Calculated properties

HISS predicts that a Zn vacancy near the interface of amorphous HfO2 on amorphous InGaZn4O7 (2.2 Å into the amorphous InGaZn4O7 from interface 1) (remark: one site in one model; the defect moves or rebonds away from this site; includes a wider rearrangement of the stack; the same calculation in HSE06 missed its lab check) has a (+2/+1) charge transition level above the VBM of amorphous InGaZn4O7 of 1.67 eV and a (+1/-2) charge transition level above the VBM of amorphous InGaZn4O7 of 1.99 eV.